- Zn in place of one Ru atom 1.3 Å below the Al-terminated RuAl(100) surface: rev-vdW-DF2 Δz of Zn from the topmost clean-surface atoms (positive outward) -1.49 Å, Zn displacement from the ideal lattice site 0.23 Å, Zn–Al NN distance 2.61 Å, Zn–Ru NN distance 2.75 Å, Bader net atomic charge Q(Zn) -0.44 e, largest host-lattice atomic displacement u_max 0.13 Å
- Co(0001) (FM state) with Zn on one Co site 4.0 Å deep: rev-vdW-DF2 Δz of Zn from the topmost clean-surface atoms (positive outward) -3.93 Å, Zn displacement from the ideal lattice site 0.03 Å, Zn–Co NN distance 2.50 Å, Bader net atomic charge Q(Zn) 0.13 e, change in the slab's magnetic moment -2.5 μB, largest host-lattice atomic displacement u_max 0.06 Å